{"formula": "a free-standing (110) film of 8 cation layers cut from polar orthorhombic (Pca21) HfO2", "case": "polar axis c, with 1 × (O added as a peroxide) on each face per 36 Å² cell", "xc": "r2SCAN+rVV10", "remark": "not checked against measurements", "surface stress along the cell's 5.04 Å edge (positive if tensile) [N/m]": -3.14, "surface stress perpendicular to the cell's 5.04 Å edge (positive if tensile) [N/m]": 2.78, "magnitude of the shear surface stress along the cell's 5.04 Å edge [N/m]": 1.09}